First-principles data

crystal & space group & case & theory & result \\
\hline
B2Ca3PdPt6 & C2/m, #12 & neutral Pt vacancy (12-fold site), relative to the pure elements, supercell of 36 atoms & PET-MAD-S 1.6 (machine-learned potential) & defect formation energy 2.3 eV \\
La2WN4 & Fddd & (001) surface, 13.1 Å film & r2SCAN meta-GGA & electron affinity 3.5 eV \\
CuHfIrSc & F-43m, #216 & - & GGA-PBEsol & lattice constant a 6.423 Å; density 12.02 g/cm³; mean distance to the nearest neighbour 2.781 Å; mean distance from Ir to its 8 nearest neighbours 2.781 Å \\
AlCuHg2Te4 & Pmn2_1, #31 & - & DFT-LDA & calculated band gap 0.0 eV \\